At the HSE06 on r2SCAN geometries level, an O atom (bonded to 1 In, 1 Ga and 1 Zn at 1.82 to 2.20 Å) in amorphous InGaZnO4 with a low mass density of 4.75 g cm⁻³ (melt-quench model no. 6, without defects) (remark: such values missed their lab check; a learned potential made the glass) shows a C_Q (e²qQ/h) of ¹⁷O of 6.00 MHz.
According to r²SCAN, an O atom (bonded to 2 In and 1 Ga at 1.86 to 2.13 Å) in amorphous InGaZnO_x (In/Ga/Zn molar ratio 2/2/1) (melt-quench model no. 5, without defects) (remark: such values missed their lab check; a learned potential made the glass) has a C_Q (e²qQ/h) of ¹⁷O of 4.04 MHz and a quadrupolar asymmetry parameter η_Q of 0.83.
At the HSE06 on r2SCAN geometries level, an O atom (bonded to 2 In and 1 Ga; 3.05 Å from the defect) at interstitial H (charge -1; as a hydroxyl; nearest metals In at 2.5 Å, In at 2.6 Å, In at 2.6 Å, Ga at 2.9 Å and In at 3.0 Å) in amorphous InGaZnO_x (In/Ga/Zn molar ratio 1/2/1) (remark: such values missed their lab check; a learned potential made the glass; it may ionize in a larger cell; metals trap two of the electrons, and in HSE06 such forms are almost never as stable as charge +1; includes a lasting rearrangement of the glass; the sign means little, as η is near 1) shows a C_Q (e²qQ/h) of ¹⁷O of 3.27 MHz.
At the LAK on r2SCAN geometries level, an O atom (bonded to 3 In; 2.72 Å from the defect) at interstitial H (charge +1; as a hydroxyl; nearest metals Ga at 2.4 Å, In at 2.7 Å, Ga at 3.0 Å, Ga at 3.0 Å and In at 3.1 Å) in a-InGaO (In:Ga = 1:1) (remark: such values missed their lab check; a learned potential made the glass) shows a C_Q (e²qQ/h) of ¹⁷O of 2.86 MHz.
According to LAK on r2SCAN geometries, an O atom (bonded to 4 In; 3.24 Å from the defect) at interstitial H (charge +1; as a hydroxyl; nearest metals Zn at 2.5 Å, Zn at 2.5 Å, In at 2.8 Å, In at 2.9 Å and In at 3.1 Å) in a-InZnO (In:Zn = 1:1) (remark: such values missed their lab check; a learned potential made the glass) has a C_Q (e²qQ/h) of ¹⁷O of -1.56 MHz.
At the HSE06 on r2SCAN geometries level, an O atom (bonded to 1 In and 2 Ga; to 2 In and 2 Ga without the defect; 3.04 Å from the defect) at an O vacancy (charge 0; the missing O was bonded to 1 In, 1 Ga and 2 Zn; nearest metals Zn at 1.6 Å, Ga at 1.8 Å, Zn at 1.8 Å, In at 2.9 Å and Zn at 3.4 Å) in amorphous InGaZnO_x (In/Ga/Zn molar ratio 2/1/2) (remark: such values missed their lab check; a learned potential made the glass) shows a C_Q (e²qQ/h) of ¹⁷O of 4.73 MHz.
According to r²SCAN, an O atom (bonded to 1 In and 3 Zn; 1.71 Å from the defect) at interstitial H (charge -1; as a hydroxyl; nearest metals Zn at 2.1 Å, In at 2.4 Å, Zn at 2.5 Å, Zn at 2.6 Å and Zn at 2.9 Å) in amorphous InGaZnO_x (In/Ga/Zn molar ratio 5/1/6) (remark: such values missed their lab check; a learned potential made the glass; the structure isn't a minimum in HSE06; it may ionize in a larger cell; metals trap two of the electrons, and in HSE06 such forms are almost never as stable as charge +1; includes a lasting rearrangement of the glass) has a C_Q (e²qQ/h) of ¹⁷O of 2.56 MHz and a quadrupolar asymmetry parameter η_Q of 0.74.
According to HSE06 on r2SCAN geometries, an O atom (bonded to 3 In and 1 Ga; 3.25 Å from the defect) at interstitial H (charge -1; as a hydroxyl; nearest metals Ga at 2.4 Å, Zn at 2.5 Å, Ga at 2.8 Å, Ga at 2.9 Å and In at 3.0 Å) in amorphous InGaZnO_x (In/Ga/Zn molar ratio 4/2/3) (remark: such values missed their lab check; a learned potential made the glass; it may ionize in a larger cell; metals trap two of the electrons, and in HSE06 such forms are almost never as stable as charge +1; includes a lasting rearrangement of the glass) has a C_Q (e²qQ/h) of ¹⁷O of -2.69 MHz.
At the LAK on r2SCAN geometries level, an O atom (bonded to 4 Zn; 3.52 Å from the defect) at an O vacancy holding one H (charge -1; as H on metal; the missing O was bonded to 4 Zn; nearest metals Zn at 1.1 Å, Zn at 1.6 Å, Zn at 2.2 Å, Zn at 3.2 Å and Zn at 3.3 Å) in amorphous InGaZnO_x (In/Ga/Zn molar ratio 1/1/4) (remark: such values missed their lab check; a learned potential made the glass; metals trap two of the electrons, and in HSE06 such forms are almost never as stable as charge +1; includes a lasting rearrangement of the glass) shows a C_Q (e²qQ/h) of ¹⁷O of 3.66 MHz.
At the HSE06 on r2SCAN geometries level, an O atom (bonded to 1 In and 3 Ga; 3.82 Å from the defect) at an O vacancy (charge +2; the missing O was bonded to 3 In and 1 Ga; nearest metals In at 2.1 Å, Ga at 2.1 Å, In at 2.4 Å, In at 2.7 Å and Ga at 3.1 Å) in amorphous In-Ga oxide (In:Ga = 2:1) (remark: such values missed their lab check; a learned potential made the glass) shows a C_Q (e²qQ/h) of ¹⁷O of -2.83 MHz.
According to HSE06 on r2SCAN geometries, an O atom (bonded to 1 Ga and 3 Zn; 2.60 Å from the defect) at interstitial H (charge +1; as a hydroxyl; nearest metals Ga at 2.3 Å, Zn at 2.4 Å, Zn at 2.5 Å, Zn at 2.6 Å and In at 3.1 Å) in amorphous InGaZnO_x (In/Ga/Zn molar ratio 1/1/2) (remark: such values missed their lab check; a learned potential made the glass) has a C_Q (e²qQ/h) of ¹⁷O of -1.07 MHz.
At the LAK on r2SCAN geometries level, an O atom (bonded to 3 In and 1 Zn; 2.94 Å from the defect) at an O vacancy holding two H (charge +2; as one H on metal and a hydroxyl; the missing O was bonded to 2 In and 2 Zn; nearest metals Zn at 1.9 Å, In at 2.0 Å, In at 2.3 Å, Zn at 3.0 Å and Zn at 3.5 Å) in amorphous In-Zn oxide (In:Zn = 1:2) (remark: such values missed their lab check; a learned potential made the glass) shows a C_Q (e²qQ/h) of ¹⁷O of 2.12 MHz.
According to r2SCAN with semicore states, an O atom (bonded to 2 In and 1 Ga at 1.83 to 2.31 Å) in amorphous InGaZnO_x (In/Ga/Zn molar ratio 1/3/6) (melt-quench model no. 2, without defects) (remark: such values missed their lab check; a learned potential made the glass) has a C_Q (e²qQ/h) of ¹⁷O of 4.39 MHz.
According to LAK on r2SCAN geometries, an O atom (bonded to 4 In; 3.85 Å from the defect) at interstitial H (charge -1; as H on metal; nearest metals In at 1.8 Å, In at 2.0 Å, Ga at 2.8 Å, In at 3.0 Å and Ga at 3.7 Å) in a-InGaO (In:Ga = 3:1) (remark: such values missed their lab check; a learned potential made the glass; usually not the lowest form at this charge) has a C_Q (e²qQ/h) of ¹⁷O of 2.40 MHz.
According to LAK on r2SCAN geometries, an O atom (bonded to 1 In and 3 Zn; to 2 In and 2 Zn without the defect; 3.17 Å from the defect) at an O vacancy holding one H (charge -1; as H on metal; the missing O was bonded to 1 In and 3 Zn; nearest metals Zn at 2.0 Å, Zn at 2.1 Å, Zn at 2.4 Å, In at 2.5 Å and Zn at 3.1 Å) in a-InZnO (In:Zn = 1:3) (remark: such values missed their lab check; a learned potential made the glass; it may ionize in a larger cell; metals trap two of the electrons, and in HSE06 such forms are almost never as stable as charge +1; includes a lasting rearrangement of the glass) has a C_Q (e²qQ/h) of ¹⁷O of 2.29 MHz.
At the HSE06 on r2SCAN geometries level, an O atom (bonded to 1 In, 1 Ga and 2 Zn at 1.84 to 2.14 Å) in amorphous In-Ga-Zn oxide (In:Ga:Zn = 1:4:1) (defect-free, quenched sample 2) (remark: such values missed their lab check; a learned potential made the glass) shows a C_Q (e²qQ/h) of ¹⁷O of 3.25 MHz.
According to LAK on r2SCAN geometries, an O atom (bonded to 3 In at 2.09 to 2.30 Å) in amorphous In-Ga-Zn oxide (In:Ga:Zn = 10:1:1) (defect-free, quenched sample 4) (remark: such values missed their lab check; a learned potential made the glass) has a C_Q (e²qQ/h) of ¹⁷O of 4.71 MHz.
According to r2SCAN with semicore states, an O atom (bonded to 3 In and 1 Zn at 1.92 to 2.44 Å) in amorphous In-Ga-Zn oxide (In:Ga:Zn = 3:1:1) (defect-free, quenched sample 1) (remark: such values missed their lab check; a learned potential made the glass) has a C_Q (e²qQ/h) of ¹⁷O of 2.98 MHz.
At the LAK on r2SCAN geometries level, an O atom (neighbours Zn at 1.98 Å (which has 5 O), In at 2.02 Å (5 O), In at 2.15 Å (6 O); 3.02 Å from the defect) at an O vacancy (charge 0; the missing O was bonded to 2 In and 1 Ga; nearest metals Ga at 1.6 Å, In at 1.9 Å, In at 2.6 Å, Zn at 2.7 Å and Zn at 2.9 Å) in amorphous InGaZnO_x (In/Ga/Zn molar ratio 2/1/1) (remark: such values missed their lab check; a learned potential made the glass; the sign means little, as η is near 1) shows a C_Q (e²qQ/h) of ¹⁷O of -5.51 MHz and a quadrupolar asymmetry parameter η_Q of 0.91.
According to LAK on r2SCAN geometries, an O atom (bonded to 3 In and 1 Zn at 1.94 to 2.25 Å) in amorphous InGaZnO_x (In/Ga/Zn molar ratio 3/1/2) (melt-quench model no. 4, without defects) (remark: such values missed their lab check; a learned potential made the glass) has a C_Q (e²qQ/h) of ¹⁷O of 1.28 MHz.
According to r²SCAN, an O atom (bonded to 1 In and 2 Ga at 1.85 to 2.24 Å) in amorphous In-Ga-Zn oxide (In:Ga:Zn = 5:1:3) (defect-free, quenched sample 3) (remark: such values missed their lab check; a learned potential made the glass) has a C_Q (e²qQ/h) of ¹⁷O of -4.77 MHz and a quadrupolar asymmetry parameter η_Q of 0.86.
At the LAK on r2SCAN geometries level, an O atom (bonded to 3 Ga; 2.98 Å from the defect) at an O vacancy (charge 0; the missing O was bonded to 3 Ga; nearest metals Ga at 1.6 Å, Ga at 1.6 Å, Ga at 3.0 Å, Ga at 3.1 Å and Ga at 3.8 Å) in amorphous Ga2O3 (remark: such values missed their lab check; a learned potential made the glass) shows a C_Q (e²qQ/h) of ¹⁷O of 6.21 MHz.
According to HSE06 on r2SCAN geometries, an O atom (bonded to 4 Zn; 3.86 Å from the defect) at interstitial H (charge +1; as a hydroxyl; nearest metals Zn at 2.4 Å, Zn at 2.6 Å, Zn at 2.6 Å, Zn at 2.6 Å and Zn at 2.7 Å) in a-GaZnO (Ga:Zn = 1:5) (remark: such values missed their lab check; a learned potential made the glass) has a C_Q (e²qQ/h) of ¹⁷O of 2.77 MHz.